Simulation summary

dielectric-dependent PBE0 run on a-Al0.8Ta0.2O1.03N0.44 in contact with 4H-SiC (remark: a learned potential made the glass) finished: calculated band gap of the dielectric = 5.107 eV
dielectric-dependent PBE0 run on a-Hf0.6Pr0.4O1.31N0.33 in contact with ML MoSe2 (remark: a learned potential made the glass; this method failed its lab check; 4f levels left out) finished: calculated band gap of the dielectric = 4.391 eV
dielectric-dependent PBE0 run on a-Be2Ta2O7 in contact with 4H-SiC (remark: a learned potential made the glass) finished: calculated band gap of the dielectric = 6.199 eV
dielectric-dependent PBE0 run on amorphous Sc0.7Zr0.3O1.2N0.3 on GaN (remark: a learned potential made the glass) finished: calculated band gap of the dielectric = 4.365 eV
dielectric-dependent PBE0 run on a-GeSiO4 in contact with GaN (remark: a learned potential made the glass) finished: calculated band gap of the dielectric = 8.216 eV
dielectric-dependent PBE0 run on amorphous Nd0.6Al0.4O1.5 on InAlAs2 (remark: a learned potential made the glass; this method failed its lab check; 4f levels left out) finished: calculated band gap of the dielectric = 5.826 eV
dielectric-dependent PBE0 run on a-Be2Ta2O7 in contact with GaN (remark: a learned potential made the glass) finished: calculated band gap of the dielectric = 6.199 eV
dielectric-dependent PBE0 run on a-Hf0.9Al0.1O1.95 in contact with Ge (remark: a learned potential made the glass; this method failed its lab check) finished: calculated band gap of the dielectric = 6.067 eV
dielectric-dependent PBE0 run on a-La0.8Sc0.2O1.5 in contact with 4H-SiC (remark: a learned potential made the glass) finished: calculated band gap of the dielectric = 5.325 eV
dielectric-dependent PBE0 run on a-Zn0.9Ta0.1O1.15 in contact with 4H-SiC (remark: a learned potential made the glass) finished: calculated band gap of the dielectric = 3.562 eV
dielectric-dependent PBE0 run on a-Y0.8Zr0.2O1.6 in contact with 4H-SiC (remark: a learned potential made the glass) finished: calculated band gap of the dielectric = 5.606 eV
dielectric-dependent PBE0 run on amorphous Si0.8Hf0.2O1.71N0.19 on 4H-SiC (remark: a learned potential made the glass) finished: calculated band gap of the dielectric = 7.558 eV
dielectric-dependent PBE0 run on a-Ga0.6Al0.4O1.5 in contact with ML MoTe2 (remark: a learned potential made the glass; this method failed its lab check) finished: calculated band gap of the dielectric = 5.384 eV
dielectric-dependent PBE0 run on a-Sc0.6Zr0.4O1.7 in contact with ML WSe2 (remark: a learned potential made the glass; this method failed its lab check) finished: calculated band gap of the dielectric = 5.636 eV
dielectric-dependent PBE0 run on a-Ca0.5Si0.5O1.29N0.14 in contact with 4H-SiC (remark: a learned potential made the glass) finished: calculated band gap of the dielectric = 6.689 eV
dielectric-dependent PBE0 run on amorphous Al0.6Ca0.4O1.3 on Ge (remark: a learned potential made the glass; this method failed its lab check) finished: calculated band gap of the dielectric = 6.517 eV
dielectric-dependent PBE0 run on a-Ba0.8Be0.2O in contact with GaN (remark: a learned potential made the glass) finished: calculated band gap of the dielectric = 4.006 eV
dielectric-dependent PBE0 run on a-Hf2Pr2O7 in contact with GaN (remark: a learned potential made the glass; 4f levels left out) finished: calculated band gap of the dielectric = 5.471 eV
dielectric-dependent PBE0 run on a-Zr0.9Zn0.1O1.38N0.35 in contact with Si (remark: a learned potential made the glass; this method failed its lab check) finished: calculated band gap of the dielectric = 4.169 eV
dielectric-dependent PBE0 run on a-Mg0.8Ti0.2O1.2 in contact with GaN (remark: a learned potential made the glass) finished: calculated band gap of the dielectric = 6.013 eV
dielectric-dependent PBE0 run on amorphous Zr0.6Y0.4O1.8 on monolayer MoS2 (remark: a learned potential made the glass; this method failed its lab check) finished: calculated band gap of the dielectric = 5.691 eV
dielectric-dependent PBE0 run on a-Hf0.6Mg0.4O1.6 in contact with 4H-SiC (remark: a learned potential made the glass) finished: calculated band gap of the dielectric = 6.239 eV
dielectric-dependent PBE0 run on a-NbTaO5 in contact with Si (remark: a learned potential made the glass; this method failed its lab check) finished: calculated band gap of the dielectric = 5.088 eV
dielectric-dependent PBE0 run on a-Lu2O3 in contact with InSb (remark: a learned potential made the glass; this method failed its lab check) finished: calculated band gap of the dielectric = 5.494 eV
dielectric-dependent PBE0 run on a-Al0.9Hf0.1O1.55 in contact with ML MoTe2 (remark: a learned potential made the glass; this method failed its lab check) finished: calculated band gap of the dielectric = 7.107 eV
dielectric-dependent PBE0 run on amorphous Nb0.6Ti0.4O2.3 on 4H-SiC (remark: a learned potential made the glass) finished: calculated band gap of the dielectric = 4.871 eV
dielectric-dependent PBE0 run on amorphous Zr0.6Tm0.4O1.54N0.17 on Si (remark: a learned potential made the glass; this method failed its lab check; 4f levels left out) finished: calculated band gap of the dielectric = 4.985 eV
dielectric-dependent PBE0 run on a-Ho0.8Zr0.2O1.37N0.15 in contact with GaN (remark: a learned potential made the glass; 4f levels left out) finished: calculated band gap of the dielectric = 4.779 eV
dielectric-dependent PBE0 run on amorphous Ge0.9Si0.1O2 on 4H-SiC (remark: a learned potential made the glass) finished: calculated band gap of the dielectric = 7.262 eV
dielectric-dependent PBE0 run on a-HfSiO4 in contact with Si3Ge (remark: a learned potential made the glass; this method failed its lab check) finished: calculated band gap of the dielectric = 7.560 eV
dielectric-dependent PBE0 run on a-Al0.6Ti0.4O1.24N0.31 in contact with GaN (remark: a learned potential made the glass) finished: calculated band gap of the dielectric = 4.671 eV
dielectric-dependent PBE0 run on a-Zn0.6Sc0.4O1.2 in contact with SiGe3 (remark: a learned potential made the glass; this method failed its lab check) finished: calculated band gap of the dielectric = 4.378 eV